gaseous RuH(PF3), name: hydrido(trifluorophosphine)ruthenium
functional: G0W0@ωB97X-D3(BJ)//ωB97X-D3(BJ)
remark: not checked against measurements
electron binding energy of occupied level 13, numbered downward from the highest with degenerate levels taken together: 18.7 eV
electron binding energy of occupied level 14, numbered downward from the highest with degenerate levels taken together: 21.9 eV
electron binding energy of occupied level 15, numbered downward from the highest with degenerate levels taken together: 37.5 eV
electron binding energy of occupied level 16, numbered downward from the highest with degenerate levels taken together: 39.0 eV